[DFT (r2SCAN)] zirconium diffusion along the CSL heterointerface of Cu(111) and N-terminated TaN(0001) in the WC structure, periodic interface cell with 4:3 surface cells, 30° between the lattices, TaN strain -0.6% × -0.6% (remark: this method missed its lab check; an idealized interface; may depend on the cell's width): Q along [-101] (formation + migration) = 1.51 eV, Q along [1-21] (formation + migration) = 1.51 eV, minimum activation energy over directions, referenced to bulk diffusion = -0.04 eV, Qgb,min − Q_bulk + E_seg = -3.24 eV
[RPBE] diffusion of O along the fcc Ir Σ5 (210)[001] symmetric tilt GB (remark: the same calculation in r2SCAN missed its lab check): Q along [001] (formation + migration) = 1.02 eV, Q along [1-20] (formation + migration) = 1.02 eV, minimum activation energy over directions, referenced to bulk diffusion = -1.61 eV, Qgb,min − Q_bulk + E_seg = -2.85 eV